Compound, Case, Method, Remark, Result
Zn_Cu substitutional defect at the Σ5 (310)[001] symmetric tilt GB in CuAl2 (θ), "replacing Cu at the grain-boundary plane, solute density 1/0.91 nm⁻²", r²SCAN, not checked against measurements, segregation energy from a substitutional site in bulk CuAl2 (negative if bound) -0.01 eV
Si substituting for Cu at the coincidence interface of Al-terminated θ-CuAl2(001) with N-terminated WC-type TaN(0001), "one solute atom per 1.08 nm², matched at 3:15 surface cells, rotated by 15°, TaN strained by 0.1% and -3.7%", GGA-PBEsol, "not checked against measurements; an idealized interface, with no sites tried inside the TaN", segregation energy from a substitutional site in bulk CuAl2 (negative if bound) (most stable site) -0.55 eV